When substitutional Al on the Ge site (AlGe) in germanium(IV) sulfide (GeS₂) (space group I-42d, #122) (with 10% aluminum) is calculated with PBEsol (remark: doubtful: the moment doesn't fit the electron count, so bands are partly filled on this k-mesh), the net spin magnetic moment per cell is 0.706 μB and the largest atomic spin magnetic moment is 0.048 μB.
When substitutional P on the Te site (PTe) (2-fold site) in Al₅Sb₃Te₃ (space group Pm, #6) (substituted fraction x = 1/9) is calculated with PBEsol, the net spin magnetic moment per cell is 1 μB and the largest atomic spin magnetic moment is 0.323 μB.
When a (100)-oriented Ru₂Rh₃Pt₄ surface (space group C2/m, #12) (5.5 Å thin film) is calculated with HSE06, the theoretical VBM–CBM gap is 0.0 eV.
When substitutional Re on the Mn site (ReMn) in G-phase MnAl₁₂ (substituted fraction x = 1/4) is calculated with PBEsol, the density of states within about 0.4 eV of the Fermi energy is 0.295 states/eV per atom.
We ran HSE06 on a neutral Ti vacancy (VTi) (next to 12 Co, 3 Nb and 1 Ti) in Ti₃NbCo₈ (space group Cm, #8) (36 atoms/cell) and found that its density of states within about 0.4 eV of the Fermi energy is 0.830 states/eV per atom.
We ran HSE06 on K8NaLi3P4 (space group Imm2) (remark: doubtful: it includes the strain energy of another functional's geometry) and found that its enthalpy of mixing ΔH_mix from the P63/mmc end members K₂NaP and K₂LiP is 6.713 meV per atom.
When Co13Au2Ni12 (space group Cm) (close pair) is calculated with r²SCAN, the minimum distance between the two gold atoms is 2.639 Å.
When a neutral Ga vacancy (VGa) in Ba₂GaAl (space group R3m, #160) (28-atom supercell, referenced to the pure elements) is calculated with BEEF-vdW (remark: doubtful: it includes the strain energy of another functional's geometry), the E_form is 2.1 eV.
We ran r²SCAN on V substituting for Sc (4-fold site) in Sc5Co2Te (space group Fmmm) (1 in 20) and found that its density of states within about 0.4 eV of the Fermi energy is 0.851 states/eV per atom.
We ran r2SCAN+rVV10 on substitutional Pd on the Cu site (PdCu) in chalcopyrite copper aluminium diselenide (space group I-42d, #122) (substituted fraction x = 1/16) and found that its theoretical energy gap between occupied and unoccupied states is 0.317 eV.
When substitutional Nb on the Ta site (NbTa) (next to 3 Ge, 5 Si, 2 Ta and 2 Ti) in Ta₂Ti₆Si₅Ge₃ (space group Pm, #6) (substituted fraction x = 1/4) is calculated with PET-MAD-S 1.6 (machine-learned potential), the energy of substitution is -0.2 eV.
When a (010)-oriented TaV₂N surface (space group C2/m, #12) (8.7 Å thin film) is calculated with r²SCAN, the surface energy is 2.4 J/m2.